crystal, symmetry, system, functional, result
Ni3Rh2, -, "(001)-oriented film, thickness ≈ 13 Å, indexed as {110} in the underlying cubic cell, Pt substituted for the outermost Ni", GGA-PBEsol, spin polarisation in the vicinity of the Fermi level -7.08 %
Cd3LiRbO4, "Cm, no. 8", -, GGA-PBEsol, softest optical mode frequency at q = 0 (negative if unstable) 61.41 cm-1